When a sheet of MoTi2S4Se2 is calculated with PW91 (remark: doubtful), the electron affinity is 6.14 eV. We ran SevenNet-l3i5 (machine-learned potential) on Bi2Cd2Te5 (space group P-3m1) (remark: doubtful: it includes the strain energy of another functional's geometry) and found that its formation energy is -0.23 eV per atom. When tetragonal rutile SnO2 (at 12 GPa) is calculated with rigid-ion Morse (force field), the lowest optical phonon at the zone centre (negative if imaginary) is 136.3 cm⁻¹. When HgCo2Ti (space group Fm-3m) (on the lattice of TiCo2Sn) is calculated with DFT-PBE, the largest spin moment on one atom is 0.000 μB, the Poisson's ratio (Hill average) is 0.369, the longitudinal speed of sound in a polycrystal is 4.516 km/s, the transverse speed of sound in a polycrystal is 2.056 km/s and the elastic Debye temperature is 285.5 K. When BiZr (space group P63/mmc) is calculated with DFT-PBEsol, the lowest optical phonon at the zone centre (negative if imaginary) is 66.95 cm⁻¹. When CrLiOS (space group P3m1) is calculated with DFT-PBEsol (remark: not the ground state; doubtful), the largest spin moment on one atom is 2.427 μB. We ran DFT-PBE on B1 BiY (remark: without LO-TO splitting) and found that its highest zone-center phonon is 138 cm⁻¹. We ran DFT (LDA) on rutile GeO2 (-0.8% biaxial strain in the (001) plane) and found that its energy relative to the unstrained cell is 1.669 meV/atom and its mean in-plane stress, positive in tension is -3.412 GPa. We ran HSE06@PBE on AlGaAs2 (space group P3m1) and found that its computed band gap is 1.28 eV. When zinc blende BiIn is calculated with AM05 (remark: doubtful), the density of states within about 0.2 eV of the Fermi level is 0.090 states/eV per atom. We ran MACE-MPA-0 (machine-learned potential) on SnSi3C2Ge2 (space group P3m1) and found that its shear modulus (Hill average) is 18.97 GPa, its Young's modulus (Hill average) is 52.92 GPa, its elastic constant C11 is 165.5 GPa, its elastic constant C12 is 60.78 GPa, its elastic constant C13 is 47.79 GPa and its elastic constant C33 is 121.1 GPa. We ran DFT-PBE on monoclinic WO3 (space group P21/c) (+2% uniaxial strain along [100]) and found that its longest distance from O to its first shell of neighbours is 1.921 Å and its mean transverse strain is -0.693 %.